DFT results

formula; symmetry; system; method; lattice contribution to the thermal conductivity along a within one grain of size 100 nm [W/m-K]; lattice thermal conductivity along the b axis within a single 100 nm grain [W/m-K]; intragrain lattice thermal conductivity along c for a grain size of 100 nm [W/m-K]
BaCrAsO6; P312; at 600 kelvin; r2SCAN+U; 2.8; 2.8; 1.2